Computed values

With PET-OMat-S (machine-learned potential), we obtain for the neutral Nb vacancy in cubic NbCr [Pm-3m, cubic] (32-atom cell, Cr-rich) a formation enthalpy of 4.38 eV.
Calculations on substitutional Ru in 3C-elemental silver (1 in 27) with r2SCAN (remark: doubtful) yield a substitution energy of 1.92 eV.
With r2SCAN, we obtain for Cd incorporated on the Gd sublattice in M'-type gadolinium tantalate (1 in 4) a substitution energy of 8.97 eV.
With HSE06, we obtain for the (001) surface of ZrInSn [Cmcm] (10.4 Å film) (remark: doubtful) a density of electronic states g(E) within roughly 0.2 eV on either side of the Fermi level of 0.344 states/eV per atom.
With r2SCAN, we obtain for a (010)-oriented orthorhombic ZrTi2WN2 surface [Amm2, orthorhombic] (10.4 Å film) an avg. NN distance rNN of 2.081 angstrom, a slab thickness between the outermost nuclei of 9.421 angstrom and a separation of the closest pair of atoms of 2.004 angstrom.
With HSE06, we obtain for Zn incorporated on the Si sublattice in 2H-silicon carbide (1 in 18) a calculated largest energy gap near the Fermi level of 2.716 eV and a calculated HOMO-LUMO gap of 0.000 eV. As measured, undoped SiC (2H, P63mc) has a band gap of 3.3 eV.
With LDA, we obtain for the neutral O vacancy in tetragonal Zn3GaO4 [I-42m, tetragonal] (32-atom cell) a density of electronic states g(E) within roughly 0.4 eV on either side of the Fermi level of 0.094 states/eV per atom.
With HSE06, we obtain for P incorporated on the O sublattice (site 3 of 4) in orthorhombic LiHZnCO4 [Pmn21, orthorhombic] (1 in 16) a calculated largest energy gap near the Fermi level of 1.965 eV, a calculated HOMO-LUMO gap of 1.908 eV, a net spin magnetisation per cell of 1 μB and a highest spin magnetic moment among all atomic sites of 0.266 μB.
Calculations on tetragonal strontium copper oxychloride [I4/mmm, tetragonal] with r2SCAN+SOC yield a density of electronic states g(E) within roughly 0.4 eV on either side of the Fermi level of 0.126 states/eV per atom.
Calculations on triclinic Hg2Sb12Se7Te14 [P1, triclinic] (close pair) with mBEEF (remark: doubtful: it includes the strain energy of another functional's geometry) yield a defect pairing energy (negative when pairing is favourable) of 0.136 eV.
With HSE06, we obtain for a (100)-oriented tetragonal Zr2Ge surface [I4/mmm, tetragonal] (5.8 Å film) a workfunction of 3.42 eV.
With r2SCAN+D4, we obtain for a two-dimensional (2D) nanosheet of triclinic LiCN4H2O [P-1, triclinic] (1 layer) a cleavage energy of 0.66 J m⁻².